DFT results

HfNiSi2 [P4/nmm] by PBEsol => density of states N(E) averaged over approximately E_F ± 0.2 eV 0.593 states/eV per atom, arithmetic mean of the Voigt and Reuss shear moduli 94.53 GPa, aggregate Young's modulus Y (VRH) 234.3 GPa, elastic stiffness c11 258.2 GPa, elastic stiffness c12 99.02 GPa, elastic stiffness c13 107.7 GPa
RuCoAl [Cmcm], +1.6% biaxial strain in the (001) plane, other dimensions held by r2SCAN => density of states N(E) averaged over approximately E_F ± 0.2 eV 0.628 states/eV per atom, degree of spin polarisation around E_F -46.64 %, maximum spin magnetic moment on a single atom 2.144 Bohr magnetons, strain energy per atom 8.557 meV/atom, average of the two in-plane principal stresses (tension taken as positive) 6.426 GPa
ordered Zr1.5Hf0.5Cu [P4/mmm] by PBEsol => density of states N(E) averaged over approximately E_F ± 0.2 eV 1.014 states/eV per atom, arithmetic mean of the Voigt and Reuss shear moduli 37.64 GPa, aggregate Young's modulus Y (VRH) 102.1 GPa, elastic stiffness c11 163.2 GPa, elastic stiffness c12 77.45 GPa, elastic stiffness c13 110.9 GPa
rocksalt TiN by PBEsol => density of states N(E) averaged over approximately E_F ± 0.2 eV 0.402 states/eV per atom, Fermi-surface average of v_F 7.301 10⁵ m/s, direction-averaged ω_p 7.913 eV, directionally averaged resistivity–mean free path product 5.961 10⁻¹⁶ Ω m²; vs experiment: plasma energy 7 eV
Hf2TiCN [R3m] by vdW-DF-cx => density of states N(E) averaged over approximately E_F ± 0.2 eV 0.673 states/eV per atom
CoCuAl4 [R-3m] by LDA => density of states N(E) averaged over approximately E_F ± 0.2 eV 0.472 states/eV per atom
ordered Ti0.5Zr0.5B [Amm2], on the lattice of TiTaB2 by HSE06 => density of states N(E) averaged over approximately E_F ± 0.2 eV 0.443 states/eV per atom, Fermi-surface average of v_F 4.626 10⁵ m/s
Sc3As2S [Immm], -2% biaxial strain in the (100) plane by HSE06 (remark: doubtful: the average over energy may be far from the value at the Fermi level itself, and can even change the other way) => density of states N(E) averaged over approximately E_F ± 0.2 eV 0.220 states/eV per atom